compound; system; method; remark; lowest-formation-energy charge state with the Fermi level at the valence band edge of 4H-SiC [e]; q at E_F = E_CBM (4H-SiC) [e]
Si on C's site near the interface of SiO2 on the polar faces of 4H-SiC; 3.0 Å into the 4H-SiC from interface 2, the C face, (000-1), of 4H-SiC against SiO2, at a site bonded to 4 Si; HSE06; "one site in one model; shallow levels aren't counted"; 1; 0.00